Task: estimate the DFT-PBE result for rock-salt LuS.
Answer: density of states within about 0.2 eV of the Fermi energy 0.432 states/eV per atom, Fermi velocity averaged over the Fermi surface 9.044 10⁵ m/s, ħω_p (directional average) 7.106 eV and orientation-averaged ρλ product 9.587 10⁻¹⁶ Ω m²